{"compound": "cubic ZnS", "system": "under uniaxial strain of -1% in the [001] direction", "method": "DFT-r2SCAN", "strain energy [meV atom⁻¹]": 0.395, "tension-positive uniaxial stress [GPa]": -0.600}
{"compound": "Rb2HgTe", "space_group": "Fm-3m", "method": "DFT-PBEsol", "remark": "without LO-TO splitting", "ω_max(Γ) [cm⁻¹]": 83}
{"compound": "Au3PSe4", "space_group": "I-42m, #121", "method": "PBE0", "average volume per atom [Å³ per atom]": 24.5}
{"compound": "two-layer pseudowollastonite (CaSiO3)", "system": "under uniaxial strain of +2.4% in the [001] direction", "method": "r2SCAN+D3(BJ)-ATM", "direction-averaged optical dielectric constant": 2.718, "n_avg (long-wavelength limit, mean over directions)": 1.649, "experimental value": "unstrained CaSiO3 (pseudowollastonite, C2/c): refractive index 1.611 (at 589 nm)"}
{"compound": "ZnCdSn2P3As", "space_group": "P1", "system": "+1% biaxial strain in the (001) plane", "method": "DD-r2SCANH", "theoretical band gap [eV]": 1.09}
{"compound": "TaAlW6", "space_group": "P4/mmm, #123", "method": "MACE-MPA-0 (machine-learned potential)", "elastic stiffness c44 [GPa]": 95.28, "Poisson's ratio (Voigt–Reuss–Hill average)": 0.349, "polycrystalline longitudinal sound velocity [km/s]": 5.005, "transverse acoustic velocity v_T in polycrystalline form [km/s]": 2.410, "Debye temperature from elastic constants [K]": 319.4}
{"compound": "Sr2ZnO2Br2", "space_group": "C2/m, #12", "system": "+1% equibiaxial strain in (100)", "method": "B3LYP+SOC", "theoretical band gap [eV]": 5.42}
{"compound": "Nb2W2O11", "space_group": "R-3m, #166", "method": "r2SCAN+D3(BJ)", "electron effective mass m* [mₑ]": 0.71}
{"compound": "CaZrTeO6", "space_group": "P312", "method": "DFT-r2SCAN", "remark": "doubtful", "c-axis κ_lat at 300 K [W/(m·K)]": 3.755}
{"compound": "ScZrP", "space_group": "P4/nmm, #129", "system": "using the ScTiP cell parameters", "method": "DFT-HSE06", "theoretical band gap [eV]": 0.00}
{"compound": "MgCo3Al2", "space_group": "P4/mmm, #123", "method": "AM05", "theoretical band gap [eV]": 0.00}
{"compound": "AgInSn", "space_group": "Ima2, #46", "method": "optPBE-vdW", "formation enthalpy [eV/atom]": 0.01}
{"compound": "SrLaAg2Bi2", "space_group": "P-3m1, #164", "method": "optPBE-vdW", "average volume per atom [Å³ per atom]": 30.0}
{"compound": "SrZnPtO4", "space_group": "P2/m, #10", "method": "DFT-r2SCAN", "maximum zone-centre phonon frequency ω_max of the modelled cell [cm⁻¹]": 555.8, "enthalpy of mixing ΔH_mix from the Cmmm end members Zn2PtO4 and Sr2PtO4 [meV atom⁻¹]": -32.51}
{"compound": "NaLiCdTiO4", "space_group": "I-4, #82", "system": "+3% equibiaxial strain in (001)", "method": "CHGNet 0.3.0 (machine-learned potential)", "strain energy [meV atom⁻¹]": 2.956, "⟨σ_∥⟩ (tension positive) [GPa]": 1.134}
{"compound": "TaMoW2", "space_group": "P2/m, #10", "method": "DFT-PBEsol", "formation enthalpy [eV/atom]": -0.09}